| Crystal | System | Functional | Remark | Core-level Hf 4f7/2 binding-energy shift (relative to the substrate's own line) [eV] | Initial-state part of the Hf 4f7/2 shift (relative to the substrate's own line) [eV] | Final-state (screening) part of the Hf 4f7/2 shift (relative to the substrate's own line) [eV] |
|---|---|---|---|---|---|---|
| monoclinic HfO$_{2}$(-111) hydroxylated to 2.3 bridged and 2.3 terminal OH groups/nm² | surface Hf atom (bonded to 6 O, and to Cl of the adsorbate; 1.8 Å below the adsorbate-free surface's top heavy atom; one of 2 alike) beside intact adsorbed SiMeCl3, surface coverage 0.76 nm⁻² | r²SCAN ΔSCF on r²SCAN+rVV10 geometries | its lab check passed, but had no case like this; at best metastable, as a reacted form is lower; less sure for a transition metal in a compound | 0.07 | 0.05 | 0.02 |